DFT results

RbZn(SO4)Cl [P2_1/c, no. 14]; r2SCAN meta-GGA; crystal density 3.21 g/cm3; E_hull (compound itself excluded from the hull) -23 meV atom⁻¹; cohesive energy 4.01 eV/atom
NaAg3Br4 [Pm-3m]; r2SCAN+rVV10; V/N 23.9 Å³/atom